Simulation summary

Within LAK on r2SCAN geometries, an O atom (bonded to 1 In, 1 Ga and 1 Zn; 2.85 Å from the defect) at an O vacancy holding two H (charge +2; as one H on metal and a hydroxyl; the missing O was bonded to 2 Ga and 1 Zn; nearest metals Ga at 1.7 Å, Ga at 1.9 Å, In at 4.0 Å, Ga at 4.0 Å and Zn at 4.2 Å) in amorphous InGaZnO4 of low density (5.24 g/cm³) (remark: such values missed their lab check; a learned potential made the glass) is found to have a C_Q (e²qQ/h) of ¹⁷O of 4.76 MHz.
one W atom on free-standing pristine monolayer 1T-HfSe2 was studied in r2SCAN+rVV10 (remark: this method missed its lab check; may not be converged), where its E_sheet + E_free atom − E_sheet+atom at the most stable site equals 4.02 eV, its ETS (through-sheet penetration, free atom = 0) equals -2.35 eV, its most favourable site energy per W atom relative to bulk W equals 4.34 eV and its energy change on moving one W atom from the bulk to the transition state for crossing the sheet equals 6.01 eV.
gaseous As(OH)3 (name: trihydroxyarsine) was studied in PBE0-D3(BJ)//ωB97X-D3(BJ) (remark: not checked against measurements), where its ionisation energy (vertical) equals 10.54 eV, its adiabatic ionization potential equals 9.65 eV, its adiabatic electron affinity (AEA) with the anion as a loose complex of fragments equals 0.41 eV and its VDE of the anionic complex of weakly interacting fragments equals 1.61 eV.
Within ωB97M-V//ωB97X-D3(BJ), the gas-phase dissociative ionization e⁻ + SiF3(NHtBu) → SiF2(NHtBu)⁺ + F + 2 e⁻ (remark: not checked against measurements) is found to have a minimum energy thermochemically required for the reaction at 0 K of 13.98 eV.
Within r2SCAN+rVV10, the reaction O-H* + Ru(tmm)(CO)3 → O-Ru(CO)3(tmm·H)* (Ru(tmm)(CO)3 = tricarbonyl(trimethylenemethane)ruthenium) on amorphous WO3 with 4.1 × 10¹⁴ OH/cm² (model of W native oxide) (slab cell with a surface area of 1.46 nm²) (remark: one patch of a glass that a learned potential made) is found to have a length of the new H-C bond in the product of 1.09 Å and a length of the new Ru-O bond in the product of 2.11 Å.
pseudomorphic Ni/fcc-Co(100) was studied in RPBE (remark: the same calculation in r2SCAN+rVV10 missed its lab check on wetting), where its energy cost per film atom of growing monolayer 1 from strain-free bulk metal (negative when wetting is favoured) equals -0.13 eV, its differential formation energy per atom of monolayer 2 (reference: unstrained bulk metal) equals 0.03 eV, its differential formation energy per atom of monolayer 3 (reference: unstrained bulk metal) equals -0.02 eV, its energy per unit area to cover the bare substrate with one monolayer taken from the bulk metal equals -0.33 J/m², its average energy per atom to desorb the whole first monolayer as free atoms equals 4.26 eV and its burial energy per atom of the first monolayer, below the substrate's top layer equals 0.17 eV.
Within DFT-PBEsol, zinc blende AlN with In on 4.17% of the cation sites (stress-free, one quasi-random Al46In2N48 cell) (remark: not checked against measurements) is found to have a unit-cell parameter a of 4.401 Å.
SiH4* dissociation into SiH3* + H* on the Rh(111) surface at an acac coverage of 1.3 nm⁻² (1.57 nm² cell, acac: acetylacetonate) was studied in r2SCAN+rVV10//rev-vdW-DF2 (remark: not checked against measurements; it may split as it lands; a bond is so stretched that an adsorbate may be little more than its pieces; an adsorbed state may be short-lived; the slab's lower magnetic state isn't used), where its ΔrE for separately adsorbed species equals -2.99 eV.
The Mo interstitial (Mo_i) in InAl7N8 [Cm] (ordered alloy, at μ_Mo = -1.07 eV with the elemental reference set to zero) was studied in r2SCAN with HSE06 band edges (remark: a lower state may be missing; not checked against measurements), where its ΔEf(q = +1) with the Fermi energy at the VBM equals 6.21 eV and its ΔEf(q = 0) with the Fermi energy at the VBM equals 10.25 eV.
An N atom (in C4H12HfN2; bonded to 2 C and Hf; one of 2 alike) of the adsorbed product of the step O-H* + O-Hf(NMe2)3* → (O)2Hf(NMe2)2* + HNMe2 (earlier: Hf(NMe2)4 binds at O-H and loses NMe2 as HNMe2) on La2O3(0001) (hexagonal, hydroxylated, 10.0 OH/nm²) (coverage = 0.83/nm2) was studied in r2SCAN ΔSCF on r2SCAN+rVV10 geometries (remark: not checked against measurements; one of several forms of this termination; the surface is metastable, as it has a lower form; the product may have lower forms), where its initial-state N 1s binding energy shift (vs. N bound to 2 C and Hf in gaseous TDMAH) equals -1.31 eV.
single Nb atom on freestanding GaS monolayer with one S vacancy in the top S layer was studied in RPBE on r2SCAN+rVV10 geometries (remark: not checked against measurements; the atom pulls one of the sheet's from its place; a trap on the path costs more to leave; from below, a trap on the path costs more to leave; leaving the opening costs more), where its activation energy for passing through the sheet from above, starting from the landing site equals 1.67 eV and its permeation barrier through the sheet from the lower side, relative to the adsorption site where the atom lands equals 1.27 eV.
Ru [P63/mmc] (in uniaxial strain normal to (11-20), lateral lattice held) was studied in DFT (r2SCAN) (remark: past the first instability in r2SCAN), where its energy relative to the unstrained structure at 12% tensile strain equals 252.9 meV atom⁻¹, its energy relative to the unstrained structure at 15% tensile strain equals 360.2 meV atom⁻¹, its energy relative to the unstrained structure at 18% tensile strain equals 472.6 meV atom⁻¹, its energy relative to the unstrained structure at 21% tensile strain equals 586.0 meV atom⁻¹ and its energy relative to the unstrained structure at 24% tensile strain equals 697.2 meV atom⁻¹.